First-principles data

r2SCAN gives Ni3Cu2Ga (space group Cmmm) (+1% uniaxial strain along [001]) a mean density of states in a window of roughly ±0.2 eV centred on EF of 0.547 states/eV per atom, an E_strained − E_unstrained of 0.242 meV per atom and a uniaxial tensile stress (negative in compression) of 0.578 GPa. HSE06 gives Pb3Sn2CdTe6 (space group C2/m) (at 1 GPa) a calculated smallest direct gap of 0.873 eV. r2SCAN predicts that ordered Cd0.75Mg0.25S0.75Te0.25 (space group Amm2) has a crystallographic density Dx of 5.576 g/cm^3, a mean distance to the closest neighbouring atom of 2.704 angstrom, a lattice parameter a of 3.952 angstrom, a cell length b of 11.18 angstrom, a unit cell dimension c of 7.890 angstrom and a mean bond length between the Mg site and its 6 nearest neighbours of 2.743 angstrom. r2SCAN predicts that Ag2 Ge1 S1 Se2 (space group Cmc21) (+2.4% (001) biaxial strain, out-of-plane dimension fixed) has a calculated smallest direct gap of 0.655 eV. mTASK predicts that CdAl4Sb4O (space group R3m) has a hole conductivity effective mass (directional harmonic mean) of 0.276 m₀. PBEsol gives As1 Bi1 Pb1 Se5 (space group P-1) a frequency of the lowest Γ-point optical mode (negative values denote imaginary frequencies) of 24.91 cm⁻¹. HSE06 gives H2 S1 Sr2 (space group P-3m1) (+4.5% [1-100]/[0001] shear strain) a strong-absorption edge at α = 10 × 10⁴ cm⁻¹ of 4.290 eV, a reflectivity at 589 nm of 10.95 %, an index of refraction n for 589 nm light of 1.989, an extinction coefficient at 589 nm of 0.000, an index of refraction n for 193 nm light of 2.396 and an extinction coefficient at 193 nm of 0.885. PET-OMAD-S (machine-learned potential) gives ordered InAs0.2Sb0.8 (space group Cmmm) a frequency of the lowest Γ-point optical mode (negative values denote imaginary frequencies) of -61.81 cm⁻¹. LDA predicts that Sc2MnRh3 (space group P-3m1) has a magnetization M of 0.74 μ_B/atom. N12 predicts that SrRuTeO6 (space group P312) has an elastic stiffness c44 of 41.02 GPa, a maximum local spin moment of 1.413 μB, a νH of 0.303, a speed of sound (longitudinal, polycrystalline) of 5.495 km s⁻¹, a polycrystalline transverse sound velocity of 2.920 km s⁻¹ and a Debye temperature derived from elastic moduli of 403.0 K. HSE06+D3(BJ) predicts that C6H11NO2 (space group P-1) has a calculated smallest direct gap of 6.618 eV. rev-vdW-DF2 predicts that Mn1 P2 Se2 (space group P-3m1) has a mean density of states in a window of roughly ±0.2 eV centred on EF of 0.593 states/eV per atom, a maximum local spin moment of 2.152 μB, a magnetocrystalline anisotropy energy (positive for an easy axis) of -0.098 meV per atom, a MCA energy density (+ easy axis, − easy plane) of -0.801 MJ/m³ and an orbital moment of the most magnetic element of 0.020 μB.